First-principles data

PBEsol on HSE06 geometries gives a chromium-on-silicon substitution ($\mathrm{Cr_{Si}}$) in β-SiC (3C polytype, charge +1, spin 1/2, about D2d symmetry, nucleus: Si with 4 C at 1.88 to 1.89 Å, 4.36 Å from the atom with the most spin, mean of 4 alike) a ∫(ρ↑ − ρ↓) dV over the atom's Voronoi cell of 0.000 electrons.

DFT-HSE06 gives the hafnium-chlorine pair ($\mathrm{Hf_{Zr}}$–$\mathrm{Cl_{O}}$) in m-ZrO$_{2}$ (charge 0, spin 1/2, on the O site with 3 Zr at a mean 2.09 Å, about C1 symmetry, nucleus: Cl with 1 Hf at 2.42 Å, 2 Zr at 2.44 to 2.59 Å and 3 O at 2.65 to 2.70 Å, part of the defect, 2.44 Å from the atom with the most spin) a ∫(ρ↑ − ρ↓) dV over the atom's Voronoi cell of 0.014 electrons, an atomic p spin population ρ$_{p}$ (PAW sphere) of -0.002 electrons and an atomic d spin population ρ$_{d}$ (PAW sphere) of 0.004 electrons.